## BaCCoF₂O₃ (P6₃)
r2SCAN+U and HSE06 results
remark: signs depend on the cell's orientation
piezoelectric matrix element d14 (strain-charge form): -0.5 pC/N
piezoelectric matrix element d15 (strain-charge form): -0.1 pC/N
piezoelectric matrix element d31 (strain-charge form): 0.1 pC/N
piezoelectric matrix element d33 (strain-charge form): -3.8 pC/N